Computed values

[RPBE//rev-vdW-DF2] MoBr₄_ads → MoBr₃_ads + Br_ads on silicon-terminated Mo₃Si(110) (remark: it probably has a faster way to split): reaction barrier measured from the adsorbed reactant = 0.31 eV, transition-state energy referenced to the vapour-phase reactant = -1.42 eV
[rev-vdW-DF2] CF₃C(O)O* → CF₃CO* + O* on Ir(211) (remark: this method missed its lab check): reaction barrier measured from the adsorbed reactant = 1.19 eV
[r2SCAN+rVV10//rev-vdW-DF2] reaction Ru(C6H6)(chd)* → Ru(cyclo[CH2CHCHCHCHCH])(C6H6)* + H* on Ru(10-15), chd: 1,3-cyclohexadiene (remark: the same calculation in rev-vdW-DF2 missed its lab check; DFT didn't follow the whole path): reaction barrier measured from the adsorbed reactant = 0.41 eV, transition-state energy referenced to the vapour-phase reactant = -4.27 eV
[RPBE//rev-vdW-DF2] reaction (MeCp)* → cyclo[C(CH2)CHCHCHCH]* + H* on Pt(111): reaction barrier measured from the adsorbed reactant = 0.94 eV
[RPBE//rev-vdW-DF2] reaction Al(dmap)I* → Al(dmap)* + I* on Al/Ni-terminated NiAl(110), dmap: 1-dimethylamino-2-propoxide: reaction barrier measured from the adsorbed reactant = 0.45 eV
[rev-vdW-DF2] the reaction SiCl3OH* → SiCl2OH* + Cl* on Si-terminated tetragonal WSi2(112) (remark: this method missed its lab check): reaction barrier measured from the adsorbed reactant = 0.59 eV, transition-state energy referenced to the vapour-phase reactant = 0.05 eV
[optB88-vdW//rev-vdW-DF2] reaction SiClCH3(a) → SiCH3(a) + Cl(a) on RhSi(011) in the MnP structure with Si termination (axes b < a < c) (remark: the same calculation in rev-vdW-DF2 missed its lab check): reaction barrier measured from the adsorbed reactant = 0.26 eV
[rev-vdW-DF2] the reaction CH3NH* → CH3* + NH* on N-terminated ε-TaN(10-11) (remark: this method missed its lab check): reaction barrier measured from the adsorbed reactant = 1.31 eV
[RPBE//rev-vdW-DF2] reaction MoCp(CO)2(NO)* → Mo(cyclo[CCHCHCHCH])(CO)2(NO)* + H* on Mo(321) (remark: it probably has a faster way to split): reaction barrier measured from the adsorbed reactant = 1.38 eV, transition-state energy referenced to the vapour-phase reactant = -1.90 eV
[optB88-vdW//rev-vdW-DF2] dissociation of adsorbed cyclo[CH(CH₃)CH₂CH₂CH₂CH₂] into cyclo[C(CH₃)CH₂CH₂CH₂CH₂]* and H* on Rh(111) (remark: the same calculation in rev-vdW-DF2 missed its lab check): reaction barrier measured from the adsorbed reactant = 0.88 eV, transition-state energy referenced to the vapour-phase reactant = 0.01 eV
[rev-vdW-DF2] Al(CH₃)₂Cl₂* dissociation into Al(CH₃)Cl₂* and CH₃* on the Al/Rh-terminated RhAl(110) surface (remark: this method missed its lab check): reaction barrier measured from the adsorbed reactant = 0.13 eV
[rev-vdW-DF2] CHCCHCHCC* → CHCCH* + CHCC* on Si-terminated PtSi(011) (lattice parameters b < a < c) (remark: this method missed its lab check): reaction barrier measured from the adsorbed reactant = 2.23 eV
[rev-vdW-DF2] the reaction CH3NH* → CH3* + NH* on Si-terminated C54-TiSi2(111) (remark: this method missed its lab check): reaction barrier measured from the adsorbed reactant = 1.83 eV
[r2SCAN+rVV10//rev-vdW-DF2] surface decomposition of CH₃C(CH₂)N* to CH₃CCH₂* + N* on the Al termination of θ-CuAl₂(001) (remark: the same calculation in rev-vdW-DF2 missed its lab check): reaction barrier measured from the adsorbed reactant = 1.34 eV
[r2SCAN+rVV10//rev-vdW-DF2] cyclo[CH₂CH₂CH₂CH₂CH₂]* → cyclo[CH₂CH₂CH₂CH₂CH]* + H* on Al/Co-terminated CoAl(110) (remark: the same calculation in rev-vdW-DF2 missed its lab check; the slab's lower magnetic state isn't used): reaction barrier measured from the adsorbed reactant = 0.65 eV, transition-state energy referenced to the vapour-phase reactant = 0.02 eV
[RPBE//rev-vdW-DF2] loss of one N atom from adsorbed CH₃C(CH₂)(CH₃)N to the surface, forming CH₃C(CH₂)CH₃* and N*, on Si-terminated MoSi₂(112) in the tetragonal phase (remark: the surface itself rearranges): reaction barrier measured from the adsorbed reactant = 0.57 eV